| compound | system | method | remark | per-cell infrared absorption intensity for light polarized normal to the surface [km/mol] |
|---|---|---|---|---|
| Si(100)-(2×1), with one NH2 and one H on each dimer, and every NH2 on the same side of the row | band of the N-H stretch of weakly hydrogen-bonded NH bonded to two Si (one mode per cell) at the reacting site after the step N-H* + SiMe3(NMe2) → N-SiMe3* + HNMe2, 1.2 nm² cell | r2SCAN+rVV10 | not checked against measurements; the product may have lower forms | 0.2 |
| α-cristobalite SiO₂(101) with a single-silanol density of 4.9 nm⁻² | band of the torsion of OH bonded to Hf (one mode per cell) at the reacting site before the step Hf-O-H* + Hf(NMe2)4 → Hf-O-Hf(NMe2)3* + HNMe2 (earlier: HfCl4 binds at O-H and loses Cl as HCl, then H2O replaces the grafted group's Cl with OH, releasing HCl (three times)), cell area 1.6 nm² | r2SCAN+rVV10 | not checked against measurements; less sure, as it couples to atoms that were held | 24 |
| clean alpha-Al₂O₃ (0001) | band of the antisymmetric C-H stretch of CH3 bonded to Si (mixed with the antisymmetric C-H stretch of CH3 bonded to N; 4 modes per cell) at the reacting site after the step SiMe2(NMe2)2 → SiMe2(NMe2)* + NMe2*, cell area 1.4 nm² | rev-vdW-DF2 | not checked against measurements; other bonds also changed, which the equation doesn't show; the product may have lower forms | 13 |
| amorphous Si3N4 with 4.3 NH2 and 4.3 NH per nm² | band of the N-H stretch of weakly hydrogen-bonded NH bonded to Hf and two Si (one mode per cell) at the reacting site after the step N-H* + Hf(NMe2)4 → N-Hf(NMe2)3* + HNMe2, 1.2 nm² cell | rev-vdW-DF2 | not checked against measurements; one small patch, and a learned potential made the glass; the product may have lower forms | 1.2 |
| bare AlN(10-10) | band of the umbrella of CH3 bonded to N (mixed with the antisymmetric deformation of CH3 bonded to N; 7 modes per cell) at the reacting site after the step Hf(NMe2)4 → Hf(NMe2)3* + NMe2*, 0.9 nm² cell | HSE06-D3(BJ) | not checked against measurements; this method's intensities are noisy here, and weak ones by twofold or more; the product may have lower forms | 2.7 |
| hydroxylated hexagonal La₂O₃(0001) with 10.0 × 10¹⁴ OH per cm² | band of the Mo-O stretch of O bonded to Mo (one mode per cell) at the reacting site after the step O-H* + MoO2Cl2 → O-MoO2Cl* + HCl, cell area 1.2 nm² | PBEsol | not checked against measurements; one of several forms of this termination; the product may have lower forms | 45 |
| clean (110) surface of molybdenum | band of the umbrella of CH3 bonded to In and Mo (one mode per cell) at the reacting site after the step InMe3 → InMe2* + Me*, cell area 1.1 nm² | rev-vdW-DF2 | not checked against measurements; the product may have lower forms | 0.2 |
| amorphous HfO2 with 6.7 OH per nm² | band of the O-H stretch of weakly hydrogen-bonded OH bonded to two Hf (the higher in wavenumber of 2 such; one mode per cell) at the reacting site before the step O-HfCl3* + H2O → O-HfCl2(OH)* + HCl (earlier: HfCl4 binds at O-H and loses Cl as HCl), 1.2 nm² cell | r2SCAN+rVV10 | not checked against measurements; one small patch, and a learned potential made the glass | 2.1 |
| bare Ru(0001) | band of the antisymmetric deformation of CH3 bonded to C (4 modes per cell) at the reacting site before the step ZnEt* → Zn* + Et* (earlier: ZnEt2 dissociates at its bond to Et), 1.0 nm² cell | r2SCAN+rVV10 | not checked against measurements | 2.1 |
| amorphous InGaZnO₄ with a surface OH density of 6.9 nm⁻² | band of the Ga-O stretch of O bonded to Ga and Si (mixed with the Si-O stretch of O bonded to Ga and Si; 2 modes per cell) at the reacting site after the step O-H* + O-SiH2(NHtBu)* → (O)2SiH2* + tBuNH2 (earlier: SiH2(NHtBu)2 binds at O-H and loses NHtBu as tBuNH2), cell area 1.2 nm² | PBEsol | not checked against measurements; one small patch, and a learned potential made the glass; the product may have lower forms | 15 |
| clean (111) surface of aluminum | band of the rock of CH3 bonded to Si (the 3rd highest in wavenumber of 3 such; one mode per cell) at the reacting site after the step SiMe3(NMe2) → SiMe3* + NMe2*, cell area 1.1 nm² | r2SCAN+rVV10 | not checked against measurements; the product may have lower forms | 0.0 |
| otherwise H-covered Ge(110) | band of the Ge-P stretch of PH2 bonded to Ge (one mode per cell) at the reacting site after the step PH3(g) → PH2* + H* (at two bonded surface atoms (bare Ge and bare Ge)), 1.4 nm² cell | PBEsol | not checked against measurements; another conformer than in r2SCAN+rVV10; the product may have lower forms | 0.9 |